{"formula": "Au5CaSi2", "sg": "#71", "xc": "r2SCAN", "nearest-neighbour bond length d(Au–Si) [Å]": 2.38, "nearest-neighbour bond length d(Ca–Si) [Å]": 3.32}